formula, case, functional, remark, "ordinary component of the high-frequency dielectric tensor, E ⊥ c", "extraordinary component of the high-frequency dielectric tensor, E ∥ c"
wurtzite ZnO, (0001) film at -1% biaxial strain, r²SCAN, the same calculation in r2SCAN+rVV10 missed its lab check, 4.32, 4.44
wurtzite Ga0.75Sc0.25N with B on 12.5% of the cation sites, "stress-free, one quasi-random Ga30Sc12B6N48 cell", HSE, the same calculation in r2SCAN+rVV10 missed its lab check, 5.39, 5.51
wurtzite ZnO with Mg on 66.7% of the cation sites, "(0001) film at -2% biaxial strain, one quasi-random Mg32Zn16O48 cell", r²SCAN, the same calculation in r2SCAN+rVV10 missed its lab check, 3.15, 3.24
wurtzite Al0.67Sc0.33N with Ga on 8.33% of the cation sites, "(0001) film at -3% biaxial strain, one quasi-random Al28Sc16Ga4N48 cell", GGA-PBEsol, the same calculation in r2SCAN+rVV10 missed its lab check, 5.48, 5.72